Formula & Case & Functional & Remark & log10 of the desorption rate constant of the gaseous product in s⁻¹ at 250 °C & lg of the reactive collision probability at the surface at 250 °C \\
\hline
amorphous SiO$_{2}$ with 4.1 OH/nm² & reaction O-H* + Ru(EtCp)2 → O-Ru(EtCp)* + EtCpH (Ru(EtCp)2 = bis(ethylcyclopentadienyl)ruthenium) at a full inhibitor layer of (dimethylamino)trimethylsilane (bound by SiMe3(NMe2) + H* → SiC3H9* + C2H7N; 2.8 per nm²), less one molecule per cell,, surface cell area 1.45 nm², p = 10 Pa & transition-state theory on r2SCAN+rVV10 & not checked against measurements; one patch of a glass that a learned potential made; the slab has a lower form; with estimated vibrations & 5.0 & -24.5 \\